First-principles data

1. Al_Ni substitution at the CSL Σ7 (321)[$\bar{1}$11] symmetric tilt boundary in NiAl (CsCl structure), a single antisite in a boundary cell of area 0.92 nm²: r²SCAN (remark: not checked against measurements) E$_{seg}$,min (from a substitutional site in bulk NiAl, negative if bound) -0.89 eV